First-principles data

Fe5CoNi4 [P4/mmm], (110) surface, 5.2 Å film
functional: r²SCAN
work function φ: 4.63 eV

CoGe (cobalt monogermanide) [#62], (001) surface, 12.1 Å thick film
functional: PBEsol
work function φ: 4.58 eV